When Zn₃FeInO₆ (space group R3m) is calculated with HSE06, the high-frequency dielectric constant is 4.10, the optical refractive index is 2.02, the n_max − n_min is 0.001, the normal-incidence reflectance below the band gap is 0.115 and the electronic polarizability is 15.9 Å³ per formula unit.

When Tl₃Ca₂USe₆ (space group C2/m) (for T = 300 K) is calculated with r2SCAN+rVV10, the frequency at 50% cumulative lattice thermal conductivity for 100 nm grains is 26 cm^-1 and the frequency at 90% cumulative lattice thermal conductivity for 100 nm grains is 127 cm^-1.

We ran r2SCAN+U and HSE06 on Ni₂InSbO₆ (space group R3) (remark: signs depend on the cell's orientation) and found that its e11 coefficient is -0.25 C/m2, its e14 coefficient is 0.02 C/m2, its e15 coefficient is 0.27 C/m2, its e22 coefficient is 0.15 C/m2, its e31 coefficient is 0.01 C/m2 and its e33 coefficient is -0.51 C/m2.

When Sr₂SiO₃Cl₂ (space group I4/m) is calculated with HSE06, the high-frequency dielectric constant is 2.80, the optical refractive index is 1.67, the n_max − n_min is 0.024, the normal-incidence reflectance below the band gap is 0.064 and the electronic polarizability is 13.4 Å³ per formula unit.

When ZnSnF₆ (space group R3̄) is calculated with r²SCAN (remark: without LO-TO splitting), the highest-frequency Γ mode without LO–TO splitting is 617 cm^-1.

When CdSnSbP (space group Cc) is calculated with HSE06 with spin–orbit coupling, the Seebeck coefficient S (undoped, DOS scattering, 300 K) is -940 μV K⁻¹, the Seebeck coefficient S (undoped, DOS scattering, 600 K) is -479 μV K⁻¹ and the Seebeck coefficient S (undoped, DOS scattering, 900 K) is -312 μV K⁻¹.

When FeGa3 (space group P42/mnm) is calculated with r²SCAN, the Fe phonon band center is 272 cm^-1 and the Ga phonon band center is 159 cm^-1.

When Na2Ti3O7 (space group P21/m) (at 300 K) is calculated with r²SCAN, the ω at 50% κph accumulation is 88 cm^-1 and the ω at 90% κph accumulation is 478 cm^-1.